Simulation summary

At the AMSET (on r2SCAN's bands) level, Sb2TeSe2 in C2/m, #12 shows a mobility of electrons in the cell of 234.6 cm²/(V s) and a mobility of holes in the cell of 115.8 cm²/(V s). According to AMSET (on r2SCAN's bands), Cd5SeS4 in R3m has a mobility of electrons in the cell of 310.0 cm²/(V s) and a mobility of holes in the cell of 32.4 cm²/(V s). According to AMSET (on r2SCAN's bands), the zirconium sulfide ZrS3 in P2_1/m, #11 has a mobility of electrons in the cell of 47.3 cm²/(V s) and a mobility of holes in the cell of 39.8 cm²/(V s). According to AMSET (on r2SCAN's bands), MgCu2SiTe3S in Cm, #8 has a mobility of electrons in the cell of 239.5 cm²/(V s) and a mobility of holes in the cell of 117.7 cm²/(V s). At the AMSET (on r2SCAN's bands) level, Si2BP in I-42d shows a mobility of electrons in the cell of 1280.2 cm²/(V s) and a mobility of holes in the cell of 1345.9 cm²/(V s). At the AMSET (on r2SCAN's bands) level, PbP2S6 in R3, #146 shows a mobility of electrons in the cell of 18.4 cm²/(V s) and a mobility of holes in the cell of 15.9 cm²/(V s). According to AMSET (on r2SCAN's bands), the thallium mercury tin telluride Tl2HgSnTe4 in I-42m, #121 has a mobility of electrons in the cell of 188.1 cm²/(V s) and a mobility of holes in the cell of 26.5 cm²/(V s). At the AMSET (on r2SCAN's bands) level, GaAgTeS in Cc, #9 shows a mobility of electrons in the cell of 546.2 cm²/(V s) and a mobility of holes in the cell of 103.1 cm²/(V s). According to AMSET (on r2SCAN's bands), TlYTe4 in P4/nbm (light: 638, lifetime: 1, gap: G0W0, bands: semilocal) has a mobility of electrons in the cell of 127.8 cm²/(V s) and a mobility of holes in the cell of 84.9 cm²/(V s). At the AMSET (on r2SCAN's bands) level, the copper indium tin selenide CuInSnSe4 in I-4, #82 shows a mobility of electrons in the cell of 676.1 cm²/(V s) and a mobility of holes in the cell of 45.0 cm²/(V s). According to AMSET (on r2SCAN's bands), Sc2Se2S in C2/m, #12 has a mobility of electrons in the cell of 59.7 cm²/(V s) and a mobility of holes in the cell of 57.3 cm²/(V s). According to AMSET (on r2SCAN's bands), Bi3SbS6 in P21/m (light: 450, lifetime: 1, gap: HSE06, bands: semilocal) has a mobility of electrons in the cell of 23.6 cm²/(V s) and a mobility of holes in the cell of 5.4 cm²/(V s).